## rutile WO2 [#136], at 4.5 GPa
OFR2 results
average DOS within approximately ±0.2 eV of the Fermi level: 0.289 states/eV per atom

## orthorhombic Ga4Nb3 [#71]
rMS-RPBEl results
average DOS within approximately ±0.2 eV of the Fermi level: 0.433 states/eV per atom

## trigonal ordered Ta0.5Nb0.5C [#164], at 12 GPa
DFT (LDA) results
remark: doubtful
average DOS within approximately ±0.2 eV of the Fermi level: 0.467 states/eV per atom

## tetragonal Al4SnRhSc [#123], +1% biaxial strain in the (100) plane
hybrid DFT (HSE06) results
average DOS within approximately ±0.2 eV of the Fermi level: 0.257 states/eV per atom
strain energy E_s: 2.364 meV atom⁻¹
half-trace of the in-plane stress tensor (compression negative): 2.133 GPa

## Mn3Al [P4/mmm]
r2SCAN-L results
average DOS within approximately ±0.2 eV of the Fermi level: 1.075 states/eV per atom
Fermi-surface average of v_F: 2.057 10⁵ m/s

## SrYMg4Co2 [Amm2]
hybrid DFT (HSE06) results
remark: doubtful: a missing or small moment may come from starting with too little spin, or none
average DOS within approximately ±0.2 eV of the Fermi level: 0.597 states/eV per atom

## monoclinic GaCuTe2 [#6], -0.8% biaxial strain in the (001) plane
rev-vdW-DF2 results
average DOS within approximately ±0.2 eV of the Fermi level: 0.078 states/eV per atom
strain energy E_s: 0.774 meV atom⁻¹
half-trace of the in-plane stress tensor (compression negative): -0.565 GPa

## monoclinic In4Ag5Ni [#12], -1.2% biaxial strain in the (001) plane
rMS-RPBEl results
average DOS within approximately ±0.2 eV of the Fermi level: 0.412 states/eV per atom

## tetragonal InMgN [#129]
revTPSS results
average DOS within approximately ±0.2 eV of the Fermi level: 0.551 states/eV per atom

## hexagonal InHf4C2Sb [#187], at 5 GPa
DFT-PBEsol results
remark: doubtful: the average over energy may be far from the value at the Fermi level itself, and can even change the other way
average DOS within approximately ±0.2 eV of the Fermi level: 0.319 states/eV per atom

## tetragonal ordered AuCd0.5Zn0.5 [#123], started as Cmmm
PBEsol+D3(BJ) results
average DOS within approximately ±0.2 eV of the Fermi level: 0.228 states/eV per atom

## monoclinic PtTaS4 [#10], at 1 GPa
r2SCAN+D3(BJ) results
average DOS within approximately ±0.2 eV of the Fermi level: 0.532 states/eV per atom

## W4CuAgGa2 [Pm], -1.5% biaxial strain in the (001) plane
r2SCAN+SOC results
average DOS within approximately ±0.2 eV of the Fermi level: 0.401 states/eV per atom

## NbSb [P213]
optB88-vdW results
average DOS within approximately ±0.2 eV of the Fermi level: 0.785 states/eV per atom

## monoclinic Pd2Co3Fe2 [#12]
DFT-PBEsol results
average DOS within approximately ±0.2 eV of the Fermi level: 0.978 states/eV per atom
spin polarization ratio near the Fermi energy: -69.31 %
maximum spin magnetic moment on a single atom: 2.716 Bohr magnetons

## tetragonal ordered Zr0.5Ti0.5Pd [#123], -0.5% biaxial strain in the (001) plane
hybrid DFT (HSE06) results
average DOS within approximately ±0.2 eV of the Fermi level: 0.607 states/eV per atom
Fermi-surface average of v_F: 5.181 10⁵ m/s

## tetragonal AlAuZn2 [#123]
DFT (r2SCAN) results
remark: doubtful
average DOS within approximately ±0.2 eV of the Fermi level: 0.268 states/eV per atom
Fermi-surface average of v_F: 11.53 10⁵ m/s

## Ti2W3Ni [C2], at 8 GPa
r2SCAN+SOC results
average DOS within approximately ±0.2 eV of the Fermi level: 0.847 states/eV per atom

## monoclinic TaBaO2 [#12]
DFT (r2SCAN) results
average DOS within approximately ±0.2 eV of the Fermi level: 0.815 states/eV per atom
Fermi-surface average of v_F: 2.861 10⁵ m/s

## orthorhombic Mn2CaO3 [#65], on the lattice of CaCu2O3
hybrid DFT (HSE06) results
average DOS within approximately ±0.2 eV of the Fermi level: 0.175 states/eV per atom
spin polarization ratio near the Fermi energy: 11.05 %
maximum spin magnetic moment on a single atom: 3.451 Bohr magnetons

## MoRuIrO6 [P3m1]
DFT (LDA) results
average DOS within approximately ±0.2 eV of the Fermi level: 0.364 states/eV per atom
spin polarization ratio near the Fermi energy: -24.60 %
maximum spin magnetic moment on a single atom: 1.529 Bohr magnetons

## rhombohedral Ru4VSc3 [#166], -0.75% biaxial strain in the (0001) plane
OFR2 results
average DOS within approximately ±0.2 eV of the Fermi level: 0.580 states/eV per atom

## hexagonal ordered Ti2Sn0.5Si0.5C [#187], -1% uniaxial strain along [11-20]
v2-sregTM results
average DOS within approximately ±0.2 eV of the Fermi level: 0.407 states/eV per atom

## TaN [P-62m], +1% uniaxial strain along [1-100]
TM results
remark: doubtful: the average over energy may be far from the value at the Fermi level itself, and can even change the other way
average DOS within approximately ±0.2 eV of the Fermi level: 0.096 states/eV per atom